Computed values

With DFT (r2SCAN), we obtain for a neutral O interstitial in Hf2GaBi3 (P-4m2) (24-atom cell) a largest shift of a host atom of 0.513 Å.
Calculations on a neutral Ag interstitial in Au4Ag7Sb (C2/m) (36-atom cell) with DFT (r2SCAN) yield a largest shift of a host atom of 1.428 Å.
With DFT (r2SCAN), we obtain for a neutral O interstitial in MgY3N (Pm-3m) (40-atom cell) a largest shift of a host atom of 0.082 Å.
With DFT (r2SCAN), we obtain for neutral Ca_Ru in CaRu2BGe2 (P4/mmm) (24-atom cell) a largest shift of a host atom of 0.364 Å.